First-principles data

SevenNet-l3i5 (machine-learned potential) gives fergusonite yttrium tantalate (C2/c, no. 15) a ΔE relative to P2/c of 3.18 meV atom⁻¹. MS2 gives Pb2CSn (Ama2, no. 40) an average DOS within approximately ±0.2 eV of the Fermi level of 0.323 states/eV per atom. SevenNet-l3i5 (machine-learned potential) predicts that Ba2SrY3Ag3Sn3 (Imm2) (+2% biaxial strain in the (100) plane) has an energy difference ΔE with respect to the unstrained lattice of 2.062 meV atom⁻¹ and a mean in-plane stress σ_∥ (positive = tensile) of 0.547 GPa. MS-B86bl gives AuCu2AsSe4 (P-42m, no. 111) a formation enthalpy of 0.1 eV per atom.